Formula	Space group	Functional	Result
sodium indium gallium iodide (NaIn<sub>2</sub>GaI<sub>4</sub>)	P2/m	TPSSh	theoretical E<sub>g</sub>^dir 1.945 eV
molybdenum ruthenium iridium oxide (MoRuIrO<sub>6</sub>)	P3m1	GGA-PBEsol	enthalpy of formation -1.03 eV atom⁻¹
ordered Hf<sub>0.5</sub>Ti<sub>0.5</sub>C	Pmmn	PET-OMAD-S (machine-learned potential)	B<sub>0</sub> 244 GPa
titanium gallium boride (Ti<sub>3</sub>GaB<sub>4</sub>)	Pmmm	HSE	theoretical VBM–CBM gap 0.00 eV